According to PET-MAD-S 1.6 (machine-learned potential), SiTi2 (I4/mcm, #140) has a volume of 16 Å³ per atom.

According to vdW-DF, CuNi (P-3m1) (4 + 4 superlattice) has a density of states within about 0.4 eV of the Fermi energy of 0.993 states/eV per atom, a near-EF spin polarization of -50.36 % and a highest spin magnetic moment among all atomic sites of 0.604 Bohr magnetons.

At the r²SCAN level, Cu2NbNi2Ti (P-3m1, #164) shows a ΔEf of -0.1 eV per atom.

According to PBEsol, AsBa2Cu (Fm-3m, #225) has a ΔEf of -0.6 eV per atom.

At the r²SCAN level, Ag3Au3In2Sb2 (P21/m, #11) (m/n superlattice, m = 2, n = 2) shows a crystallographic density Dx of 10.79 g/cm3, a ⟨dNN⟩ of 2.833 angstrom, an a of 7.571 angstrom, a b lattice parameter of 5.817 angstrom, a cell length c of 9.698 angstrom and a conventional unit-cell parameter β of 90.45 degrees.

At the PET-OMat-S (machine-learned potential) level, B2CrV (Amm2, #38) (m/n superlattice, m = 1, n = 1) shows a volume of 9 Å³ per atom.

At the BEEF-vdW level, Co2Si2Zr (I4/mmm, #139) shows a computed bandgap energy of 0.0 eV.

At the r²SCAN level, Al2Co2CuTi (Amm2, #38) shows a volume of 12 Å³ per atom.

At the PBEsol+U+SOC level, CuMnNaTe2 (P3m1, #156) shows a highest spin magnetic moment among all atomic sites of 4.511 Bohr magnetons and a max. abs. orbital moment on a single atom of 0.005 Bohr magnetons.

At the rVV10 level, a two-dimensional structure of MnSeTe (bilayer, 0° twist, Se atop Mn) (remark: doubtful) shows a work function φ of 4.7 eV.

According to LDA, Mn2Ta4VW (P4/mmm, #123) (m/n superlattice, m = 1, n = 1) (remark: doubtful: it includes the strain energy of another functional's geometry) has a ΔEf of -0.1 eV per atom.

According to PBEsol, SrCaAg (Cmcm) has a volume of 33 Å³ per atom.

At the HSE06 level, I6Rb2Zr (Fm-3m, #225) shows a computed bandgap energy of 2.7 eV.

According to PET-OMat-S (machine-learned potential), La2S3 (P21/m) has a ΔEf of -2.1 eV per atom. In experiments on La2S3 (phase not stated), the formation enthalpy is -289 kcal/mol (298 K).

According to PBEsol, Ir2LaYZn (Pmmm, #47) (m/n superlattice, m = 1, n = 1) has a ΔEf of -0.7 eV per atom.

At the rMS-RPBEl level, ordered Ba0.5Sr0.5C2 (Cm, #8) (m/n superlattice, m = 1, n = 1) shows an average electron effective mass of 0.58 m_0.